Simulation summary

MACE-MPA-0 (machine-learned potential) run on Ti2ZrSr3O9 in P4/mmm, biaxially strained by +2.4% in the (001) plane, cell otherwise fixed finished: E_strain = 17.39 meV atom⁻¹, mean in-plane stress σ_∥ (positive = tensile) = 8.289 GPa
PET-OMat-S (machine-learned potential) run on NiCoFe2 in I-4m2, uniaxial strain ε = -2.4% along [110] finished: E_strain = 5.023 meV atom⁻¹, σ (uniaxial, tension positive) = -6.063 GPa
GFN1-xTB (tight binding) run on Ga2AlP3 in P3m1, +1.2% uniaxial strain along [1-100] finished: E_strain = 0.986 meV atom⁻¹, σ (uniaxial, tension positive) = 1.208 GPa
SevenNet-0 (machine-learned potential) run on α-cristobalite GaPO4, uniaxial strain ε = +1.6% along [010] finished: E_strain = 0.408 meV atom⁻¹, σ (uniaxial, tension positive) = 0.540 GPa
MACE-MPA-0 (machine-learned potential) run on CoNiSi4 in P4/mmm, -2.4% biaxial strain in the (001) plane finished: E_strain = 9.290 meV atom⁻¹, mean in-plane stress σ_∥ (positive = tensile) = -4.762 GPa
PET-OMat-S (machine-learned potential) run on La2Sb in I4/mmm, +2% biaxial strain in the (001) plane, other dimensions held finished: E_strain = 7.950 meV atom⁻¹, mean in-plane stress σ_∥ (positive = tensile) = 1.859 GPa
DFT (PBE) run on alpha-Ta2C, ε_biax = -2.4% in the (0001) plane (remark: doubtful: it includes the strain energy of another functional's geometry) finished: E_strain = 49.77 meV atom⁻¹
DFT (PBE) run on Cd7MgSe3Te5 in Cm, +1% [010] uniaxial strain, lateral dimensions fixed finished: E_strain = 0.536 meV atom⁻¹, σ (uniaxial, tension positive) = 0.556 GPa
r2SCAN meta-GGA run on zinc-blende SiGe, ε_biax = +2.4% in the (110) plane finished: E_strain = 14.60 meV atom⁻¹, mean in-plane stress σ_∥ (positive = tensile) = 4.442 GPa
DFT (PBEsol) run on LiBiTiSnO6 in R3, +1.5% uniaxial strain along [11-20] finished: E_strain = 0.936 meV atom⁻¹, σ (uniaxial, tension positive) = 1.321 GPa
DFT (PBE) run on K4OI2 in I4/mmm, ε_biax = -1% in the (100) plane finished: E_strain = 0.829 meV atom⁻¹, mean in-plane stress σ_∥ (positive = tensile) = -0.326 GPa
rev-vdW-DF2 run on TiHf2Se4Te2 in P3m1, biaxially strained by +2.4% in the (0001) plane, cell otherwise fixed finished: E_strain = 10.41 meV atom⁻¹, mean in-plane stress σ_∥ (positive = tensile) = 2.630 GPa
GFN1-xTB (tight binding) run on anti-rutile Ti2N, biaxially strained by +1% in the (001) plane, cell otherwise fixed finished: E_strain = 3.877 meV atom⁻¹, mean in-plane stress σ_∥ (positive = tensile) = 3.799 GPa
PET-OMat-S (machine-learned potential) run on cubic TiSrO3, uniaxial strain ε = +1.2% along [111] finished: E_strain = 1.482 meV atom⁻¹, σ (uniaxial, tension positive) = 3.169 GPa
DFT (PBEsol) run on Sb2S3, two-dimensional crystal, -2% in-plane uniaxial strain perpendicular to the shortest lattice vector finished: E_strain = 0.897 meV atom⁻¹, uniaxial stress as force per unit width (positive for tension) = -0.205 N/m
MEAM (force field) run on Ni2CoFe2 in I4mm, -3.6% [001] uniaxial strain, lateral dimensions fixed finished: E_strain = 12.34 meV atom⁻¹, σ (uniaxial, tension positive) = -9.957 GPa
MACE-MPA-0 (machine-learned potential) run on Ni6VNb in C2/m, uniaxial strain ε = -1% along [001] finished: E_strain = 0.624 meV atom⁻¹, σ (uniaxial, tension positive) = -1.624 GPa
MACE-MPA-0 (machine-learned potential) run on ZnMgGe2O6 in R3, +2.4% [11-20] uniaxial strain, lateral dimensions fixed finished: E_strain = 5.685 meV atom⁻¹, σ (uniaxial, tension positive) = 7.277 GPa
DFT (PBEsol) run on Zr2SrBaO6 in P4/mmm, ε_biax = -0.75% in the (001) plane finished: E_strain = 2.025 meV atom⁻¹, mean in-plane stress σ_∥ (positive = tensile) = -2.926 GPa
DFT (PBEsol) run on ilmenite NaSbO3, ε_biax = -0.5% in the (0001) plane finished: E_strain = 0.691 meV atom⁻¹, mean in-plane stress σ_∥ (positive = tensile) = -1.437 GPa
DFT (PBEsol) run on Ga2InAs2Sb in Imm2, ε_biax = +1% in the (001) plane finished: E_strain = 1.394 meV atom⁻¹, mean in-plane stress σ_∥ (positive = tensile) = 0.842 GPa
SevenNet-0 (machine-learned potential) run on Nb2Ta2TiN5 in C2/m, ε_biax = +3% in the (010) plane finished: E_strain = 33.81 meV atom⁻¹, mean in-plane stress σ_∥ (positive = tensile) = 15.63 GPa
r²SCAN+rVV10 run on BAs in P63/mmc, -1.5% biaxial strain in the (0001) plane finished: E_strain = 12.60 meV atom⁻¹, mean in-plane stress σ_∥ (positive = tensile) = -7.509 GPa
PET-OMat-S (machine-learned potential) run on SnMn6GeC2 in P4/mmm, ε_biax = -1.5% in the (001) plane finished: E_strain = 5.458 meV atom⁻¹, mean in-plane stress σ_∥ (positive = tensile) = -5.580 GPa